First-principles data

When Au(100)/ScPO$_4$(110) is calculated with r2SCAN+rVV10 with HSE06 band edges (remark: this method failed a lab check: a barrier's change between two metals on one substrate), the Schottky barrier Φ$_n$ is 2.11 eV and the Schottky barrier Φ$_p$ is 4.60 eV.
When Pm-3m PrCd(100) on I-42m Ag2BaGeS4(110) is calculated with r2SCAN+rVV10 with HSE06 band edges (remark: this method failed a lab check: a barrier's change between two metals on one substrate; 4f levels left out), the Schottky barrier Φ$_n$ is 0.552 eV and the Schottky barrier Φ$_p$ is 1.07 eV.
When Pt(100)/trigonal La$_2$O$_3$(01$\bar{1}$1), fit 4 is calculated with r2SCAN+rVV10 with HSE06 band edges (remark: this method failed a lab check: a barrier's change between two metals on one substrate), the Schottky barrier Φ$_n$ is 3.21 eV and the Schottky barrier Φ$_p$ is 2.07 eV.
We ran r2SCAN+rVV10 with HSE06 band edges on Pm-3m TmIn3(110) on F-43m ZnS(110) (remark: this method failed a lab check: a barrier's change between two metals on one substrate; 4f levels left out) and found that its Schottky barrier Φ$_n$ is 1.21 eV and its Schottky barrier Φ$_p$ is 2.19 eV.
When Mo(110)/YF$_3$(010) is calculated with r2SCAN+rVV10 with HSE06 band edges (remark: this method failed a lab check: a barrier's change between two metals on one substrate), the Schottky barrier Φ$_n$ is 3.33 eV and the Schottky barrier Φ$_p$ is 6.98 eV.
We ran r2SCAN+rVV10 with HSE06 band edges on In(101)/rhombohedral Ga$_2$O$_3$(0001) (remark: this method failed a lab check: a barrier's change between two metals on one substrate) and found that its Schottky barrier Φ$_n$ is 0.991 eV and its Schottky barrier Φ$_p$ is 3.64 eV.
We ran r2SCAN with HSE06 band edges on Yb3Ge5 on ZnTe(110) (remark: this method failed a lab check: a barrier's change between two contacts on one III–V crystal; this method failed a lab check: a barrier's change between two nitrides or other such compounds on Si or Ge) and found that its Schottky barrier Φ$_n$ is 1.35 eV and its Schottky barrier Φ$_p$ is 0.606 eV.
We ran r2SCAN+rVV10 with HSE06 band edges on Ti(0001)/Cs$_2$O(0001), fit 2 (remark: this method failed a lab check: a barrier's change between two metals on one substrate) and found that its Schottky barrier Φ$_n$ is 1.67 eV and its Schottky barrier Φ$_p$ is 0.602 eV.
We ran r2SCAN+rVV10 with HSE06 band edges on Sm(0001)/BP(110) (remark: this method failed a lab check: a barrier's change between two metals on one substrate; 4f levels left out) and found that its Schottky barrier Φ$_n$ is 1.33 eV and its Schottky barrier Φ$_p$ is 0.616 eV.
We ran r2SCAN+rVV10 with HSE06 band edges on Fm-3m DyH2(111) on P63/mmc BN(0001) (remark: this method failed a lab check: a barrier's change between two metals on one substrate; 4f levels left out) and found that its Schottky barrier Φ$_n$ is 1.35 eV and its Schottky barrier Φ$_p$ is 4.17 eV.
We ran r2SCAN+rVV10 with HSE06 band edges on MnSb(10$\bar{1}$0)/CaS(100) (remark: this method failed a lab check: a barrier's change between two metals on one substrate) and found that its Schottky barrier Φ$_n$ is 1.80 eV and its Schottky barrier Φ$_p$ is 1.60 eV.
We ran r2SCAN+rVV10 with HSE06 band edges on Pt$_2$Si(112)/hexagonal Si$_3$N$_4$(10$\bar{1}$0), fit 2 (remark: this method failed a lab check: a barrier's change between two metals on one substrate) and found that its Schottky barrier Φ$_n$ is 4.40 eV and its Schottky barrier Φ$_p$ is 1.39 eV.
When Pb(111)/Cs$_2$GeF$_6$(111) is calculated with r2SCAN+rVV10 with HSE06 band edges (remark: this method failed a lab check: a barrier's change between two metals on one substrate), the Schottky barrier Φ$_n$ is 2.47 eV and the Schottky barrier Φ$_p$ is 6.33 eV.
When ScSe(100)/NiO(100) is calculated with r2SCAN+rVV10 with HSE06 band edges (remark: this method failed a lab check: a barrier's change between two metals on one substrate), the Schottky barrier Φ$_n$ is 2.43 eV and the Schottky barrier Φ$_p$ is 2.20 eV.
When a Pt contact on InGaAs$_2$(001) is calculated with r2SCAN with HSE06 band edges (remark: this method failed a lab check: a barrier's change between two contacts on one III–V crystal; this method failed a lab check: a barrier's change between two nitrides or other such compounds on Si or Ge), the Schottky barrier Φ$_n$ is -0.0406 eV and the Schottky barrier Φ$_p$ is 0.559 eV.
We ran r2SCAN with HSE06 band edges on Sb on InAlP2(001) (remark: this method failed a lab check: a barrier's change between two contacts on one III–V crystal; this method failed a lab check: a barrier's change between two nitrides or other such compounds on Si or Ge) and found that its Schottky barrier Φ$_n$ is 1.13 eV and its Schottky barrier Φ$_p$ is 1.10 eV.